Calculated properties

## (110)-oriented rock-salt BaPo surface, 5.0 Å thick
DFT-r2SCAN results
γ_surf: 0.44 J/m²

## (110)-oriented SnCoGe surface in F-43m, 10.4 Å thick
DFT-r2SCAN results
γ_surf: 1.05 J/m²

## (10-10)-oriented La3CSb surface in P6_3/mmc, 18.1 Å thick
rev-vdW-DF2 results
remark: doubtful: it includes the strain energy of another functional's geometry
γ_surf: 0.72 J/m²

## Hf4AuZnN2 in P-6m2, (11-20) surface, 8.0 Å film
BEEF-vdW results
remark: doubtful: it includes the strain energy of another functional's geometry
γ_surf: 1.88 J/m²

## (100)-oriented MnZn2N3 surface in Cmc2_1, 4.7 Å thick
PET-OMat-S (machine-learned potential) results
remark: not the ground state
γ_surf: 1.02 J/m²

## (10-10)-oriented CsC8 surface in P6/mmm, 17.2 Å thick
PET-OMat-S (machine-learned potential) results
γ_surf: 2.31 J/m²

## (11-20)-oriented Ru surface in R-3m, 5.4 Å thick
DFT-r2SCAN results
γ_surf: 3.37 J/m²

## (010)-oriented Y2S3 surface in Pnma, 7.7 Å thick
DFT-PBEsol results
γ_surf: 0.88 J/m²

## (10-10)-oriented Mg3Y3IrPt2 surface in P-62m, 12.6 Å thick
SG4 results
remark: doubtful: it includes the strain energy of another functional's geometry
γ_surf: 1.31 J/m²

## (100)-oriented GaAl2As3 surface in Pmn2_1, 12.1 Å thick
optB88-vdW results
remark: doubtful: it includes the strain energy of another functional's geometry
γ_surf: 0.84 J/m²

## (001)-oriented HfTa5W6 surface in Immm, 6.8 Å thick
DFT-r2SCAN results
γ_surf: 3.14 J/m²

## SrBiO2Cl in P21/m, (010) surface, 8.4 Å film
DFT-PBEsol results
γ_surf: 0.50 J/m²